DFT results

Within SOGGA, a neutral phosphorus-on-nickel antisite defect (P_Ni) in NiSiP2 in P-4m2 (supercell of 32 atoms) is found to have a mean density of states in a window of roughly ±0.4 eV centred on E_F of 0.344 states/eV per atom.
Within HISS, a (110)-oriented film of VRu (~13 Å thick) is found to have a mean density of states in a window of roughly ±0.2 eV centred on E_F of 0.786 states/eV per atom.
Substitutional yttrium on the silver site (Y_Ag) in chalcopyrite silver indium disulfide (1 out of 8) was studied in r2SCAN meta-GGA, where its energy of substitution equals -1.56 eV.
Within DFT (PBEsol), FeSeO3F in P21/c (remark: not the ground state) is found to have a largest atomic spin magnetic moment of 3.886 μB.
Within SevenNet-l3i5 (machine-learned potential), the M-terbium orthotantalate (010) surface (film thickness 10.9 Å) is found to have a surface energy σ of 1.21 J/m².
CoAg2Cu in Pmm2 was studied in optB88-vdW, where its mean density of states in a window of roughly ±0.4 eV centred on E_F equals 0.906 states/eV per atom, its spin polarisation in the vicinity of the Fermi level equals -65.68 % and its largest atomic spin magnetic moment equals 1.611 μB.
the Mg2PtPd3 (100) surface in Cmmm (film thickness 8.0 Å) was studied in HSE06 hybrid DFT, where its mean density of states in a window of roughly ±0.2 eV centred on E_F equals 0.401 states/eV per atom.
the InGaB2As4 (010) surface in P1 (film thickness 3.7 Å) was studied in HSE06 hybrid DFT, where its mean nearest-neighbor separation equals 2.124 angstrom, its extent of the slab's atomic coordinates along the surface normal equals 2.994 angstrom and its min. internuclear distance equals 1.976 angstrom.
Within r2SCAN+D3(BJ), substitutional phosphorus on the oxygen site (P_O) in Ba2ZrSnO6 in Fm-3m (1 out of 24) is found to have a net magnetic moment of the simulation cell (spin only) of 1 μB and a largest atomic spin magnetic moment of 0.408 μB.
Within BEEF-vdW, the (111) surface of YbSn3 in Pm-3m (8.0 Å film) is found to have a work function of 3.98 eV.
the LaPtAuSi2 (100) surface in P4/nmm (film thickness 6.5 Å) was studied in r2SCAN+SOC, where its work function equals 4.06 eV.
Substitutional rhenium on the copper site (Re_Cu) in stannite Cu2HgSnSe4 in I-42m (1 out of 8) was studied in r2SCAN meta-GGA, where its unit-cell parameter a equals 5.871 angstrom, its c equals 11.73 angstrom, its average bond length at the dopant site (4 nearest neighbors) equals 2.372 angstrom and its change in cell volume per atom equals 2.349 %.
Within MACE-MPA-0 (machine-learned potential), Hf4Pd in I4/mmm is found to have a Hill shear modulus of 43.07 GPa, a modulus of elasticity (Hill average) of 115.6 GPa, a single-crystal elastic constant C11 of 194.6 GPa, a single-crystal elastic constant C12 of 73.91 GPa, a single-crystal elastic constant C13 of 108.1 GPa and a single-crystal elastic constant C33 of 137.0 GPa.
Within r2SCAN-L, substitutional iodine on the tellurium site (I_Te) in Sb3Te2 in R-3m (1 out of 26) (remark: doubtful: it includes the strain energy of another functional's geometry) is found to have an energy of substitution of -0.76 eV.
Substitutional platinum on the nickel site (Pt_Ni) in nickel diphosphide in Pnnm (1 out of 8) was studied in AM05, where its mean density of states in a window of roughly ±0.4 eV centred on E_F equals 0.248 states/eV per atom.
the NbAuAl (100) surface in I4mm (film thickness 8.9 Å) was studied in r2SCAN meta-GGA, where its work function equals 3.89 eV.
Within HSE06 hybrid DFT, a neutral vacant oxygen site (Va_O) (next to 4 Mg and 2 V) in Mg3VO4 in P2/c (32-atom supercell, referenced to the pure elements) (remark: doubtful: it includes the strain energy of another functional's geometry) is found to have a defect formation enthalpy ΔH_f of 6.31 eV.
Substitutional antimony on the tellurium site (Sb_Te) in Mg2TeCl2 in R-3m (14.3% Sb substitution) was studied in mBEEF (remark: doubtful: the moment doesn't fit the electron count, so bands are partly filled on this k-mesh), where its net magnetic moment of the simulation cell (spin only) equals 0.554 μB and its largest atomic spin magnetic moment equals 0.102 μB.
Within DFT (PBEsol), substitutional chlorine on the sulfur site (Cl_S) in Sc2S in P6_3mc (1 out of 8) is found to have an energy of substitution of 1.32 eV.
MgCd2ZnO4 in C2/m was studied in r2SCAN meta-GGA, where its V/N equals 11.2 A^3/atom.
Within SevenNet-l3i5 (machine-learned potential), Cd substituting for Pb (8-fold site) in Th5Pb4 in P63/mcm (1 in 16) is found to have an energy of substitution of 0.42 eV.
Within DFT (PBEsol), NaCdP in F-43m is found to have a V/N of 21.1 A^3/atom.
Mg4ScSe5 in I4/mmm was studied in r2SCAN meta-GGA, where its mean density of states in a window of roughly ±0.2 eV centred on E_F equals 0.234 states/eV per atom.
A neutral Nb vacancy in Nb2WS5Se in Cm (36-atom cell) was studied in rev-vdW-DF2, where its mean density of states in a window of roughly ±0.4 eV centred on E_F equals 0.564 states/eV per atom.